Formula; Case; Theory; Remark; ε(0/-1) − E_VBM, a-ZrO2 [eV]
extra H atom at an interstitial site near the amorphous ZrO2/amorphous Al2O3 interface; site in a-ZrO2 at 2.8 Å from interface no. 1, bound to 1 O in the +1 state and to 2 Zr in the -1 state; r2SCAN meta-GGA; "one site in one model; a metastable level in HSE06; the H stays a proton, with its electrons on the stack's own atoms; the same calculation in HSE06 missed its lab check"; 2.49